At the PBEsol level, Au incorporated on the Cu sublattice in hexagonal Co4Cu (space group P-6m2) (16.7% Au-doped) shows a density of states within about 0.4 eV of the Fermi level of 0.953 states/eV per atom, a spin polarisation near the Fermi level of -48.55 %, a net spin moment of the cell of 37.27 μB and a largest spin moment on one atom of 1.629 μB.

According to WC, orthorhombic Zr12Mn2CuAu (space group Cmmm) has a density of states within about 0.4 eV of the Fermi level of 1.094 states/eV per atom.

At the HSE06 level, the neutral Ir vacancy in cubic IrRh7 (space group Fm-3m) (simulation box of 32 atoms) shows a density of states within about 0.4 eV of the Fermi level of 0.891 states/eV per atom.

At the PBEsol level, Ga incorporated on the In sublattice (site 1 of 2) in super-Cmcm InSb (1 out of 12) (remark: doubtful) shows a density of states within about 0.4 eV of the Fermi level of 0.365 states/eV per atom.